Computed values

Task: estimate the r²SCAN+U result for CuF8Na6 in I4/mmm.
Answer: site moments (Cu) 0.81 μB

Q: What does r²SCAN+U+rVV10 give for Br6CoCuRb2 in P-1?
A: The site moments (Cu) is -0.43 μB and the site moments (Co) is 2.58 μB.

Q: What does r²SCAN give for Co9Mg2Y in R-3m?
A: The site moments (Y) is -0.24 μB and the site moments (Mg) is -0.11 μB.

Q: What does r²SCAN+U give for BiCe3O4 in P4/mmm?
A: The site moments (Bi) is -0.03 μB and the site moments (O) is -0.03 μB.

Q: What does r²SCAN+U give for Cr2CuMn3O24P6 in P1?
A: The site moments (Cu) is -1.01 μB.

Task: estimate the r²SCAN result for Ag2Sc2Y in P4/mbm.
Answer: site moments (Y) 0.25 μB and site moments (Sc) 0.17 μB

Q: What does r²SCAN give for Am6O12Re in R-3?
A: The site moments (Am) is 5.25 μB and the site moments (Re) is 0.86 μB.

Task: estimate the r²SCAN+rVV10 result for AgCsNpSe3 in Cmcm.
Answer: site moments (Ag) -0.03 μB and site moments (Np) 3.10 μB